DFT results

L11 silver antimony ditelluride, crystal structure from r2SCAN | PBEsol + Boltzmann transport with a constant mean free path (remark: the same calculation in r2SCAN missed its lab check; without dispersion, so weakly bound layers or chains may lie too far apart; the lattice has imaginary phonons at 295 K in one or more functionals; the mean Hall coefficient's sign depends on the scattering that is assumed) | ordinary weak-field Hall coefficient at 295 K (negative if electron-like) (field along a) 7.06 ×10⁻¹⁰ m³/C | ordinary weak-field Hall coefficient at 295 K (negative if electron-like) (field along c) 9.39 ×10⁻¹⁰ m³/C | ordinary weak-field Hall coefficient at 295 K (negative if electron-like) (averaged over directions) 7.84 ×10⁻¹⁰ m³/C
adsorbate-free W(100), one impact of a neutral 15 eV He atom, target at 0 K, bombarded at normal incidence, line of incidence 1.18 and 1.79 Å from two W atoms in the top surface plane, depth zero at the highest host atom, negative on the vacuum side | r²SCAN molecular dynamics (remark: one trajectory, not a mean) | gain in potential energy (at 0.5 fs) 0.05 eV | gain in potential energy (at 2.9 fs) 0.18 eV | gain in potential energy (at 5.3 fs) 0.50 eV | gain in potential energy (at 7.8 fs) 1.46 eV | gain in potential energy (at 10.5 fs) 5.43 eV | gain in potential energy (at 11.1 fs) 6.38 eV
amorphous Sn–Zn mixed oxide, Sn:Zn = 1:1 in at.% | DD-PBE0 (remark: a learned potential made the glass; not checked against measurements) | electronic dielectric constant 3.80
OH-terminated α-cristobalite SiO2(101) bearing 4.9 single Si–OH groups per square nanometer, O atom (in C4H12NO3Si; bonded to 2 O) of the adsorbed product of the step O-SiMe2(NMe2)* + O3 → O-SiMe(NMe2)(CH2-OOOH)* (earlier: SiMe2(NMe2)2 binds at O-H and loses NMe2 as HNMe2), surface coverage 0.61 nm⁻² | HSE06 ΔSCF on r²SCAN+rVV10 geometries (remark: its lab check passed, but had no case like this; the product may have lower forms; less sure, as electrons probably drifted into a level that the hole pulls down) | core-level O 1s binding energy (from the vacuum level of the adsorbate-free surface, calibrated to one measured line) 540.46 eV | core-level O 1s binding-energy shift (relative to the substrate's own line) 2.51 eV